Calculated properties

## CaPdPt2O6 (Cmmm), temperature: 300
Boltzmann equation in PET-MAD, on a structure that the potential relaxed and DFT didn't results
κC/(κP + κC) at room temperature (phonon BTE, ML potential): 0.0 %
fractional four-phonon scattering rate Γ4/Γ_tot of heat-carrying phonons at room temperature from the Boltzmann transport equation (BTE) using an ML interatomic potential: 5 %
cutoff MFP giving half of the total lattice thermal conductivity at room temperature by the BTE with a machine-learned force field: 151.7 nm

## Zn2GaTaN4 (I-4), temperature: 300
Boltzmann equation in PET-MAD, on a structure that the potential relaxed and DFT didn't results
average κL at room temperature (MLIP, BTE): 54.12 W/(m·K)
MLIP-BTE lattice thermal conductivity κL in the best-conducting direction at room temperature: 56.78 W/(m·K)
smallest principal value of the MLIP-based BTE lattice thermal conductivity tensor at room temperature: 52.79 W/(m·K)
lattice thermal conductivity anisotropy ratio κ_max/κ_min at room temperature (BTE, machine-learned potential): 1.08
isotopically pure mean κL at room temperature (MLIP, BTE): 57.92 W/(m·K)
mean ratio of phonon linewidth to phonon frequency at room temperature from the Boltzmann equation with MLIP force constants: 0.5 %

## LuLaS3 (Cmcm, No. 63)
DFT (r2SCAN) results
volume: 23.6 Å³ per atom

## TlSb5S8 (Pc)
r2SCAN+rVV10 results
density: 4.94 g/cc
E_compound − E_competing phases: -1 meV atom⁻¹
E_coh: 3.27 eV per atom
measured: density 5.07 g/cm³ (directly measured density)

## TaTiLuO6 (P3, No. 143)
hybrid DFT (HSE06) results
high-frequency dielectric constant ε∞: 4.34
wavenumber of the lowest optical phonon at the Γ point: 46 cm-1
highest zone-centre phonon wavenumber with the longitudinal-optical (LO) correction: 781 cm-1

## GaLiCs2F6 (P-3m1, No. 164)
DFT (r2SCAN) results
formation energy per atom: -3.08 eV per atom

## Cs4TeS5 (Cm, No. 8)
hybrid DFT (HSE06) results
calculated Eg^dir: 2.27 eV
calculated electronic band gap Eg with SOC included: 2.27 eV

## Ga2InLuO6 (P31m, No. 157)
DFT (r2SCAN) results
density: 7.49 g/cc
E_compound − E_competing phases: 33 meV atom⁻¹
E_coh: 5.41 eV per atom

## Zn6Y2Ge3 (P-62m, No. 189)
r2SCAN+rVV10 results
volume: 17.6 Å³ per atom

## Ti3N2H (R3m, No. 160)
anisotropic Eliashberg theory in PBEsol results
critical temperature within the anisotropic Migdal–Eliashberg formalism: 1.4 K

## GaMgLi (P3m1, No. 156)
DFT (PBEsol) results
net magnetic moment μ: 0.00 μB/atom

## Sc3Ru (I-42m)
PBEsol, from the Fermi surface results
average plasma frequency: 1.44 eV

## K2Na3C2N7 (C2/m, No. 12)
DFT (r2SCAN) results
remark: without LO-TO splitting
highest-frequency Γ mode without LO–TO splitting: 2163 cm-1

## SnCs2GeCl6 (R3m, No. 160)
r2SCAN+rVV10 results
formation energy per atom: -1.65 eV per atom

## CdP2 (Pna21, No. 33)
hybrid DFT (HSE06) results
formation energy per atom: -0.20 eV per atom

## La3Li2O6 (Fmmm, No. 69), non-spin-polarized
DFT (r2SCAN) results
density: 6.16 g/cc
E_coh: 5.89 eV per atom
density of states at the Fermi level: 0.36 per eV per atom